Simulation summary

According to DFT-PBE, a film with its surfaces parallel to the (100) planes of TiSi₂ (thickness ≈ 7 Å, Hf substituted for the outermost Ti) has an E_vac − EF of 3.69 eV.
At the DFT (r2SCAN) level, Pb₄SSeTe₂ (P1̄) shows a calculated band gap of 0.88 eV.
According to DFT-PBE, CdSnS₃ (R3̄) has a mean atomic volume of 22.9 A^3/atom.
According to PBE+D3(BJ), a sheet of ZrSn3Se8 (P-3m1) (1 layer) has an enthalpy of formation of -0.47 eV per atom.
According to PBEsol+D3(BJ), the (110) surface of 3C-SiC (F-43m) (10.8 Å film, hydrogen-capped) has an electron affinity (EA) of 3.37 eV.
According to DFT-PBE, the (100) surface of Sc₅AlN₆ (C2/m) (t_film = 14.1 Å) has a surface energy σ of 2.58 J/m².
According to RPBE, In₂AlGaO₆ (R3) has a directional harmonic mean hole mass ⟨1/mh*⟩⁻¹ of 1.718 m_0.
According to hybrid DFT (HSE06), a 2D sheet of rhombohedral Sb₂Se₃ (3-layer slab) has a calculated band gap of 0.34 eV. Experimentally, bulk Sb2Se3 (phase not stated) has a band gap of 1.2 eV (direct, approximate value).